Calculated properties

SrMg2As2 [I4/mmm]
functional: PBEsol+D3(BJ)
lowest optical-branch frequency at the BZ center (negative for an imaginary mode): 73.28 cm⁻¹
threshold energy for strong absorption (10 per micrometer): 1.750 eV
optical reflectivity at a wavelength of 589 nm: 45.14 %
real refractive index (589 nm): 4.378
imaginary part of the refractive index at 589 nm: 1.731
real refractive index (193 nm): 0.947

YCoAl5 [P4/mmm], uniaxial strain ∥ [100]: +1%
functional: MACE-MPA-0 (machine-learned potential)
lowest optical-branch frequency at the BZ center (negative for an imaginary mode): 145.1 cm⁻¹

TaNb3Ni2 [Fmm2], on the lattice of TaW3Ni2
functional: DFT-PBEsol
lowest optical-branch frequency at the BZ center (negative for an imaginary mode): 106.5 cm⁻¹

PtAu [R-3m], using the PtPd cell parameters
functional: DFT (LDA)
lowest optical-branch frequency at the BZ center (negative for an imaginary mode): 91.25 cm⁻¹

Mg3Y3PdSi2 [P-62m]
functional: PET-OMat-S (machine-learned potential)
lowest optical-branch frequency at the BZ center (negative for an imaginary mode): 112.8 cm⁻¹

Rb4AuBr3 [Cmmm]
functional: DFT-r2SCAN
lowest optical-branch frequency at the BZ center (negative for an imaginary mode): 27.03 cm⁻¹
average ε∞: 2.670
n∞ (orientational average): 1.634

Ba5SrO2Se4 [C2/m]
functional: DFT-r2SCAN
lowest optical-branch frequency at the BZ center (negative for an imaginary mode): 42.55 cm⁻¹

Co2Pt2NiAl [P4mm]
functional: MACE-MPA-0 (machine-learned potential)
lowest optical-branch frequency at the BZ center (negative for an imaginary mode): 71.46 cm⁻¹

Cu2InGaTe4 [I-4], +2.25% biaxial (110) strain at constant perpendicular cell length
functional: DFT-PBEsol
lowest optical-branch frequency at the BZ center (negative for an imaginary mode): 55.02 cm⁻¹

CaFeCoP2 [I-4m2]
functional: DFT-PBEsol
lowest optical-branch frequency at the BZ center (negative for an imaginary mode): 211.7 cm⁻¹

LuScS2BrCl [Pmm2]
functional: DFT (LDA)
lowest optical-branch frequency at the BZ center (negative for an imaginary mode): 53.99 cm⁻¹

Cu2CdSiSSe3 [Cm], +1.6% strain along [100], no Poisson relaxation
functional: DFT-r2SCAN
lowest optical-branch frequency at the BZ center (negative for an imaginary mode): 50.49 cm⁻¹

GeSnSe2 [P4/mmm]
functional: DFT-HSE06
lowest optical-branch frequency at the BZ center (negative for an imaginary mode): -127.8 cm⁻¹

Sr2MgSb2 [Cmc2_1]
functional: DFT-PBEsol
lowest optical-branch frequency at the BZ center (negative for an imaginary mode): 58.74 cm⁻¹

LaThN2I [P2_1/m], at 2 GPa
functional: SevenNet-0+D3(BJ) (machine-learned potential)
lowest optical-branch frequency at the BZ center (negative for an imaginary mode): 47.98 cm⁻¹

In2GaAsBi2 [I-4m2], using the In2GaAsSb2 cell parameters
functional: DFT (LDA)
lowest optical-branch frequency at the BZ center (negative for an imaginary mode): 21.08 cm⁻¹

Na4Se3S [P3m1]
functional: DFT (LDA)
lowest optical-branch frequency at the BZ center (negative for an imaginary mode): 46.32 cm⁻¹

V2AuCu [P4/mmm]
functional: DFT-PBEsol
lowest optical-branch frequency at the BZ center (negative for an imaginary mode): 100.8 cm⁻¹
phonon resistivity ρph perpendicular to c at T = 300 K: 18.45 μΩ·cm
phonon-limited resistivity along the c axis at 300 K: 32.26 μΩ·cm
dimensionless electron–phonon coupling λel-ph: 0.451
electron mean free path (EMFP) at 300 K: 4.018 nm

ferroelectric lithium niobate
functional: DFT-r2SCAN
lowest optical-branch frequency at the BZ center (negative for an imaginary mode): 156.0 cm⁻¹
average ε∞: 4.902
n∞ (orientational average): 2.214
optical birefringence (extraordinary minus ordinary): -0.057
lab value: electronic permittivity = 4.5 (single crystal, at 1060 nm, square of refractive index at 1.06 um), refractive index = 2.2 (at 1060 nm, 298 K), size of the birefringence = 0.0898 (single crystal, at 650 nm)

CaLaAuCu [F-43m]
functional: MACE-MPA-0 (machine-learned potential)
lowest optical-branch frequency at the BZ center (negative for an imaginary mode): 50.84 cm⁻¹

MgY2Sc [P4/mmm]
functional: DFT-HSE06
lowest optical-branch frequency at the BZ center (negative for an imaginary mode): 93.48 cm⁻¹

CdAt2 [R-3m], at 1 GPa
functional: r²SCAN+D3(BJ)
lowest optical-branch frequency at the BZ center (negative for an imaginary mode): 41.52 cm⁻¹

LaLuCu2O2Se2 [P4mm], -2.4% strain along [100], no Poisson relaxation
functional: DFT-PBEsol
lowest optical-branch frequency at the BZ center (negative for an imaginary mode): 59.58 cm⁻¹

GeSi5 [P3m1]
functional: DFT-r2SCAN
lowest optical-branch frequency at the BZ center (negative for an imaginary mode): 90.98 cm⁻¹
isotropic average of the lattice thermal conductivity tensor at 300 K: 73.24 W/mK
κph(300 K) perpendicular to the c axis: 82.82 W/mK
average lattice thermal conductivity of the isotopically pure crystal at 300 K: 83.17 W/mK

Cs3OI [Pm-3m], using the Rb3OI cell parameters
functional: SevenNet-0 (machine-learned potential)
lowest optical-branch frequency at the BZ center (negative for an imaginary mode): -41.52 cm⁻¹

CdHgZn2S4 [P-42m]
functional: PET-OMAD-S (machine-learned potential)
lowest optical-branch frequency at the BZ center (negative for an imaginary mode): 42.42 cm⁻¹

Hf3ZrCN3 [Pmm2]
functional: DFT-PBEsol
lowest optical-branch frequency at the BZ center (negative for an imaginary mode): 106.6 cm⁻¹
dimensionless electron–phonon coupling λel-ph: 0.558
electron mean free path (EMFP) at 300 K: 7.351 nm

In3Al2P2Sb3 [R3m], +3% strain along [1-100], no Poisson relaxation
functional: DFT-r2SCAN
lowest optical-branch frequency at the BZ center (negative for an imaginary mode): 28.82 cm⁻¹

KIrTe2 [P-3m1]
functional: DFT-r2SCAN
lowest optical-branch frequency at the BZ center (negative for an imaginary mode): 93.07 cm⁻¹
average ε∞: 10.63
n∞ (orientational average): 3.261

silicon tetrabromide (SiBr4) [I-42m]
functional: rev-vdW-DF2
lowest optical-branch frequency at the BZ center (negative for an imaginary mode): 40.26 cm⁻¹

In5GaP5As [P3m1]
functional: PET-OMat-S (machine-learned potential)
lowest optical-branch frequency at the BZ center (negative for an imaginary mode): 32.42 cm⁻¹

L12 Mn3Ge, +2% equibiaxial strain in (001)
functional: DFT-r2SCAN
lowest optical-branch frequency at the BZ center (negative for an imaginary mode): 169.7 cm⁻¹